First-principles data

r2SCAN meta-GGA gives Cu3GaF8 in C2 a calculated VBM–CBM gap of 0.00 eV.

r2SCAN meta-GGA gives Ca2Ir3Al9 in Cmcm an average QTAIM charge of Ca of 1.31 e, an average QTAIM charge of Ir of -4.96 e and an average QTAIM charge of Al of 1.36 e.